Calculations on a neutral In vacancy (site 2 of 4) in triclinic In4Ga2PAs5 in P1, triclinic (36-atom simulation cell) with r2SCAN meta-GGA yield an average nearest-neighbor outward relaxation at the defect site of -0.278 Å and a maximum host-atom displacement Δr_max of 0.474 Å.